First-principles data

HfTa$_{4}$C$_{3}$N in Cm, no. 8, -0.5% [100] uniaxial strain; r2SCAN; volume: 12.3 Å³/atom
Ta$_{6}$GeSb in Pm$\bar{3}$, no. 200; LDA; energy of formation: -0.15 eV/atom
NaRuBiSbO$_{6}$ in R3, no. 146; r2SCAN; volume: 13.1 Å³/atom
Y$_{4}$PdCu$_{2}$Zn in R$\bar{3}$m, no. 166; HISS+SOC; calculated band gap: 0.00 eV
Hf$_{2}$TiSiO$_{8}$ in P2/m, no. 10, under 6 GPa pressure; r2SCAN; hole mass (harmonic mean over directions): 1.813 m_e
α-MoB$_{2}$; PBEsol; density of states within about 0.2 eV of the Fermi level: 0.483 states/eV per atom; mean Fermi velocity: 6.561 10⁵ m/s
C$_{18}$H$_{18}$Cl$_{2}$N$_{2}$O$_{2}$ in P$\bar{1}$, no. 2; r²SCAN+D3(BJ) (remark: doubtful); hole mass (harmonic mean over directions): 3.216 m_e
AgZn$_{4}$As$_{3}$ in R$\bar{3}$m, no. 166; PET-OMAD-S (machine-learned potential); bulk modulus: 66 GPa
HfV$_{2}$SiC$_{4}$ in P3m1, no. 156, under 8 GPa pressure; LDA; density of states within about 0.2 eV of the Fermi level: 0.663 states/eV per atom
CaSnC$_{2}$O$_{6}$ in R$\bar{3}$, no. 148; HSE06+BSE; median energy of the optical transitions: 6.892 eV
YTaO$_{4}$ in Cmc2$_{1}$, no. 36, lattice fixed to that of BiTaO$_{4}$; r2SCAN; mean distance to the nearest neighbour: 2.020 Å; mean distance from the Y site to its 6 nearest neighbours: 2.399 Å
CoPd$_{4}$Zn in P4/mmm, no. 123; SCAN+rVV10; density of states within about 0.2 eV of the Fermi level: 0.570 states/eV per atom; spin polarisation near the Fermi level: -44.47 %; largest spin moment on one atom: 2.226 μB
LuScSi in I4/mmm, no. 139; LAK; density of states within about 0.2 eV of the Fermi level: 0.943 states/eV per atom
HfNbTaTiC$_{4}$ in P$\bar{1}$, no. 2, (100)-plane biaxial strain: -2.4%; PET-MAD-S 1.6 (machine-learned potential); energy relative to the unstrained cell: 20.12 meV/atom; mean in-plane stress, positive in tension: -12.48 GPa
Ga$_{4}$SnSb$_{2}$Te in Fmm2, no. 42, (001)-plane biaxial strain: +1.6%; r2SCAN; longest distance from Sn to its first shell of neighbours: 2.623 Å; strain normal to the (001) plane: -1.373 %
BeHg3S4 in P-43m, at 1 GPa; rSCAN; hole mass (harmonic mean over directions): 0.867 m_e; median energy of the optical transitions: 4.841 eV